Simulation summary

Calculations on the dissociation step *WO(C2H4)Cl3 → *WOCl3 + *C2H4 on the (110) facet of W with r2SCAN+rVV10//rev-vdW-DF2 (remark: the same calculation in rev-vdW-DF2 missed its lab check; a bond is so stretched that an adsorbate may be little more than its pieces; the barrier may be far too high, as the path may not begin at the reactant's lowest pose; only an estimate, as no saddle converged) yield an E_TS − E_IS, with the adsorbed reactant as initial state of 1.54 eV.
With rev-vdW-DF2, we obtain for the elementary step HCHO* + * → CH2* + O* on Mo(111) (remark: this method missed its lab check) an E_TS − E_IS, with the adsorbed reactant as initial state of 0.59 eV and an E_a,app (from the gas-phase reactant) of -1.61 eV.
With r2SCAN+rVV10//rev-vdW-DF2, we obtain for the dissociation step CH2NH2(a) → CH2(a) + NH2(a) on the Si-terminated (10-11) slab of hexagonal MoSi2 (remark: the same calculation in rev-vdW-DF2 missed its lab check; the surface itself rearranges) an E_TS − E_IS, with the adsorbed reactant as initial state of 1.30 eV.
Calculations on the reaction Co(acac)3* → Co(CH3C(O)CHC(CH2)O)(acac)2* + H* on Si-terminated CoSi2(111) (acac: acetylacetonate) with RPBE//rev-vdW-DF2 (remark: the reactant is unbound in this method, so this means little) yield an E_TS − E_IS, with the adsorbed reactant as initial state of 0.96 eV.